Simulation summary

## reaction Al(C2H5)2(dmap)* → Al(C2H5)(dmap)* + C2H5* on Al-terminated θ-CuAl2(001), dmap: 1-dimethylamino-2-propoxide
rev-vdW-DF2 results
remark: the barrier may be far too high, as the path may not begin at the reactant's lowest pose
r(Al···C) of the scissile bond in the transition structure: 2.27 Å
rigid-slab imaginary frequency at the first-order saddle point, given as a positive number: 436 1/cm
net atomic Bader charges summed over the adsorbate in the transition state: -0.49 e
ΔZPE‡ (forward): -0.04 eV

## cleavage of Al(CH3)2Br* into Al(CH3)Br* and CH3* on γ-TiAl(110) terminated by Al
rev-vdW-DF2 results
remark: the saddle has no imaginary mode on a rigid slab
r(Al···C) of the scissile bond in the transition structure: 2.43 Å
net atomic Bader charges summed over the adsorbate in the transition state: -1.14 e
ΔZPE‡ (forward): 0.00 eV

## decomposition of adsorbed Al(C2H5)Cl2 to adsorbed AlCl2 and adsorbed C2H5 on Al/Co-terminated CoAl(110)
rev-vdW-DF2 results
r(Al···C) of the scissile bond in the transition structure: 2.43 Å
rigid-slab imaginary frequency at the first-order saddle point, given as a positive number: 175 1/cm
net atomic Bader charges summed over the adsorbate in the transition state: -0.22 e
ΔZPE‡ (forward): -0.07 eV

## the reaction Al(CH3)* + H* → Al* + CH4* on W(110)
rev-vdW-DF2 results
r(Al···C) of the scissile bond in the transition structure: 2.14 Å
forming C-H bond distance at the TS: 1.49 Å
rigid-slab imaginary frequency at the first-order saddle point, given as a positive number: 1389 1/cm
net atomic Bader charges summed over the adsorbate in the transition state: 0.60 e
ΔZPE‡ (forward): -0.04 eV

## the reaction Al(Me-amd)(CH3)2* → Al(Me-amd)(CH3)* + CH3* on Al/Ni-terminated NiAl(110), Me-amd: N,N'-dimethylacetamidinate
rev-vdW-DF2 results
r(Al···C) of the scissile bond in the transition structure: 2.40 Å
rigid-slab imaginary frequency at the first-order saddle point, given as a positive number: 64 1/cm
net atomic Bader charges summed over the adsorbate in the transition state: -0.30 e
ΔZPE‡ (forward): -0.04 eV

## reaction of adsorbed Al(C2H5) with adsorbed H to form adsorbed Al and adsorbed C2H6 on Al-terminated Al3Ti(110)
rev-vdW-DF2 results
r(Al···C) of the scissile bond in the transition structure: 2.22 Å
forming C-H bond distance at the TS: 1.45 Å
rigid-slab imaginary frequency at the first-order saddle point, given as a positive number: 1348 1/cm
net atomic Bader charges summed over the adsorbate in the transition state: -0.24 e
ΔZPE‡ (forward): -0.03 eV

## surface reaction Al(CH3)Br_ads → AlBr_ads + CH3_ads over Mo(321)
rev-vdW-DF2 results
remark: further bonds break past the saddle
r(Al···C) of the scissile bond in the transition structure: 2.70 Å
rigid-slab imaginary frequency at the first-order saddle point, given as a positive number: 86 1/cm
net atomic Bader charges summed over the adsorbate in the transition state: -0.14 e
ΔZPE‡ (forward): -0.01 eV

## (C5H5)Al(N(CH3)2)(a) → Al(N(CH3)2)(a) + C5H5(a) over Al/Sc-terminated Al3Sc(111)
rev-vdW-DF2 results
r(Al···C) of the scissile bond in the transition structure: 2.30 Å
rigid-slab imaginary frequency at the first-order saddle point, given as a positive number: 75 1/cm
ΔZPE‡ (forward): -0.04 eV